Computed values

| Crystal | Space group | Case | Method | Enthalpy of formation [eV/atom] |
|---|---|---|---|---|
| orthorhombic Ag2Ta3Se6 | Cmc2_1 | NM calculation | r2SCAN meta-GGA | -0.70 |
| monoclinic Ni7CuSi4 | Pm | - | r2SCAN meta-GGA | -0.47 |
| orthorhombic TiSb2 | Pnma | - | r2SCAN+rVV10 | -0.38 |
| cubic GeSb4S8 | F-43m | - | r2SCAN meta-GGA | -0.28 |
| triclinic Fr2PbO2 | P-1 | - | r2SCAN meta-GGA | -1.31 |
| trigonal Ti7V2PbSnC8 | P3m1 | - | r2SCAN meta-GGA | -0.76 |
| MoSeS | P3m1 | - | r2SCAN+rVV10 | -0.86 |
| monoclinic Mg2CrV6O12 | Cc | - | HSE06 hybrid DFT | -2.70 |
| Bi2Se | P-3m1 | - | GGA-PBEsol | -0.20 |
| NaTi9S16 | P-3m1 | - | r2SCAN meta-GGA | -1.58 |
| cubic Tl2HfCl6 | Fm-3m | - | r2SCAN+rVV10 | -1.84 |
| monoclinic K2ZrGe2O7 | C2/c | - | r2SCAN+rVV10 | -2.47 |
| tetragonal Sr2Al(PO4)(OH)4 | I-4 | - | r2SCAN meta-GGA | -2.42 |
| GeMo2O5 | C2/c | - | r2SCAN+U | -1.85 |
| rhombohedral CoNi3As8 | R-3 | - | r2SCAN meta-GGA | -0.23 |
| DyCuO2 | R-3m | - | HSE06 hybrid DFT | -2.52 |
| orthorhombic La2GaO2Cl | Cmcm | - | r2SCAN+rVV10 | -2.93 |
| hexagonal W2TeSe3 | P6_3/mmc | - | r2SCAN meta-GGA | -0.47 |
| tetragonal Th4Te5 | I4/m | - | r2SCAN meta-GGA | -1.31 |
| cubic Ac3BiS3 | P2_13 | - | r2SCAN+rVV10 | -2.11 |
| orthorhombic Au2SiTe3 | Cmc2_1 | - | HSE06 hybrid DFT | -0.08 |
| triclinic Ba16GdSc15O40 | P1 | - | r2SCAN meta-GGA | -3.38 |
| tetragonal NiGe2O6 | P4_2/mnm | - | r2SCAN+rVV10 | -1.54 |
| PrNiSiN | P4/nmm | - | r2SCAN meta-GGA | -1.15 |